First-principles data

[PBEsol ΔSCF on r2SCAN+rVV10 geometries] Si(100)-(2×1), with one H on each dimer atom, O atom (in C13H17HfO; bonded to C and Hf) of the adsorbed product of the step Si-H* + Hf(MeCp)2Me(OMe) → Si-Hf(MeCp)2(OMe)* + CH4, coverage 0.85 per nm² (remark: not checked against measurements; the product may have lower forms): core-level O 1s binding-energy shift (relative to O bonded to C and Hf in gaseous Hf(MeCp)2Me(OMe)) = -0.29 eV
[LAK ΔSCF on r2SCAN geometries] amorphous Ga-Zn oxide (Ga:Zn = 1:5), O atom (of a hydroxyl; neighbours Zn at 1.92 Å (which has 4 O), Zn at 2.07 Å (4 O), Zn at 2.09 Å (4 O); H at 0.997 Å; 1.0 Å from the defect) at interstitial H (charge +1; as a hydroxyl; nearest metals Zn at 2.3 Å, Zn at 2.4 Å, Zn at 2.5 Å, Zn at 2.7 Å and Zn at 3.0 Å) (remark: a learned potential made the glass; without the cell's charged background, about 0.2 eV higher per unit of positive charge): O 1s BE shift vs. mean O BE of the defect-free film = 1.79 eV